Calculated properties

We ran DFT (PBEsol) on the (10-10) surface of CoAl [R-3m] (4.7 Å film) and found that its density of states within about 0.2 eV of the Fermi energy is 0.751 states/eV per atom, its electron spin polarization in an energy window around EF is -27.19 % and its maximum site-projected spin moment is 1.384 μB.
We ran revPBE on rhombohedral Sc2O3(0001) [R-3c, #167] (9.4 Å thick) and found that its IP is 7.88 eV.
We ran DFT (PBE) on wurtzite CdTe(11-20) (4.7 Å thick) and found that its E_surf is 0.15 J m⁻².
When a 2D form of β-GaSe (2 layers thick) is calculated with SevenNet-l3i5+D3(BJ) (machine-learned potential), the cleavage energy is 0.31 J m⁻².
We ran DFT (PBEsol) on monoclinic Ga3AlAs3Sb [Cm, #8] and found that its me* is 0.04 m₀.
We ran r2SCAN meta-GGA on Tl6TaNbSe8 [P-43m] (remark: doubtful) and found that its harmonic average of the effective mass of holes over crystal directions is 0.787 m₀.
We ran DFT (PBEsol) on trigonal Ni2In3(0001) [P-3m1, #164] (21.5 Å thick) and found that its density of states within about 0.2 eV of the Fermi energy is 0.376 states/eV per atom.
When cadmium substituting for indium (Cd_In) in trigonal InGaAlP3 [P3m1, #156] (ε_biaxial = +1%, strain plane (0001) in the ordered-cell basis, doping level 1/4) is calculated with DFT (PBE), the calculated largest spacing between adjacent energy levels near the Fermi level is 0.943 eV and the calculated HOMO-LUMO energy gap ΔEHL is 0.000 eV.
We ran rVV10 on a 2D form of tetragonal PbO [P4/nmm, #129] (layer count 1) and found that its IP is 4.75 eV.
We ran PET-OMat-S (machine-learned potential) on tin substituting for germanium (Sn_Ge) in tetragonal WGeSi [I4mm, #107] (sublattice concentration 1/9) and found that its energy of substitution is 1.16 eV.
When Mg2TiGeO6 [R3] is calculated with GW (G0W0 from PBE), the calculated energy gap is 5.31 eV.
We ran DFT (PBEsol) on tetragonal CaIn(100) [I4/mmm, #139] (10.9 Å thick) and found that its average nearest-neighbor distance ⟨dNN⟩ is 3.177 Å, its slab thickness between the outermost nuclei is 10.38 Å and its separation of the closest pair of atoms is 2.950 Å.
We ran DFT (PBEsol) on hexagonal PtVSi(10-10) [P63/mmc, #194] (14.6 Å thick) and found that its density of states within about 0.2 eV of the Fermi energy is 0.932 states/eV per atom and its maximum site-projected spin moment is 0.000 μB.
We ran r2SCAN meta-GGA on a neutral silicon antisite on the titanium site (Si_Ti) in C54 TiSi2 [Fddd, #70] (36-atom host supercell) and found that its density of states within about 0.4 eV of the Fermi energy is 0.374 states/eV per atom.
We ran DFT (PBE) on bismuth substituting for tellurium (Bi_Te) in a sheet of HfSTe (sublattice concentration 1/12) (remark: doubtful) and found that its E_vac − EF is 4.83 eV.
When orthorhombic Ta2NbN3(010) [Imm2, #44] (4.5 Å thick) is calculated with DFT (PBEsol), the density of states within about 0.2 eV of the Fermi energy is 0.707 states/eV per atom.